## pristine monoclinic HfO2(-111), surface O atom (bonded to 3 Hf, and to Si of the adsorbate; 0.5 Å below the adsorbate-free surface's top heavy atom) beside intact adsorbed SiH2(NHtBu)2, θ = 0.76 nm⁻²
r2SCAN on r2SCAN+rVV10 geometries results
remark: at best metastable, as a reacted form is lower
Bader atomic charge q(O) in the electronic ground state: -1.49 e
net Bader charge of the core-ionized oxygen atom, core-hole charge included: -0.91 e